Computed values

| Formula | Space group | Case | Method | Remark | Result |
|---|---|---|---|---|---|
| MgTaNi2 | P4/mmm | - | mBEEF | - | formation enthalpy -0.22 eV atom⁻¹ |
| α-vanadium pentoxide | Pmmn | (100) in-plane biaxial strain of -1.5% | PBEsol | - | strain energy 2.013 meV/atom; mean in-plane stress (negative in compression) -1.752 GPa |
| Al1 Au1 S2 | R-3m | - | rMGGAC | doubtful | directional harmonic mean hole mass ⟨1/mh*⟩⁻¹ 0.656 m₀ |
| Au1 Mo1 Ru1 | I4mm | - | r2SCAN | - | electronic density of states near the Fermi level (within about 0.2 eV) 0.854 states/eV per atom; mean Fermi velocity ⟨vF⟩ 2.580 10⁵ m/s |